Calculated properties

Within HSE06 ΔSCF on r2SCAN geometries, a Zn atom (with a share of the trapped electrons; neighbours O at 2.01, 2.03 and 2.04 Å; nearest metal Zn at 2.71 Å; 4.76 Å from the defect) at interstitial H (charge -1; as a hydroxyl; nearest metals In at 2.6 Å, In at 2.7 Å, In at 2.7 Å, Zn at 2.9 Å and Zn at 3.1 Å) in a-InZnO (In:Zn = 1:1) (remark: not checked against measurements; a learned potential made the glass; metals trap two of the electrons, and in HSE06 such forms are almost never as stable as charge +1; includes a lasting rearrangement of the glass; without the cell's charged background, about 0.2 eV higher per unit of positive charge) is found to have a Zn 2p core-level shift (CLS) from the mean Zn binding energy in the pristine film of 0.19 eV. Si on Ti's site (0.4 Å outside the electrode's outer plane; nearest its centre are Si at 0.0 Å, O at 1.7 Å and N at 1.8 Å) in a stack of TiN(001)/monoclinic HfO2(010)/TiN(001) capacitor with excess oxygen (3.7 atoms/nm²) was studied in PBEsol on r2SCAN geometries (remark: atoms' shifts narrowly missed their lab check; one small model of the interface), where its defect-induced Ti 2p core-level binding-energy shift without final-state effects, for an individual atom 2.9 Å from the defect centre equals -0.12 eV, its defect-induced Ti 2p core-level binding-energy shift without final-state effects, for an individual atom 3.1 Å from the defect centre equals 0.05 eV, its defect-induced Ti 2p XPS binding energy shift in the initial-state approximation for the one atom of the lower-valued of 2 types located 3.2 Å from the center of the defect equals -0.04 eV, its defect-induced initial-state Ti 2p binding-energy shift for one atom 3.2 Å from the defect center (higher-valued of 2 site types at that distance) equals 0.08 eV, its defect-induced Ti 2p core-level binding-energy shift without final-state effects, for an individual atom 3.3 Å from the defect centre equals 0.10 eV and its defect-induced O 1s core-level binding-energy shift without final-state effects, for an individual atom 3.3 Å from the defect centre equals 0.01 eV.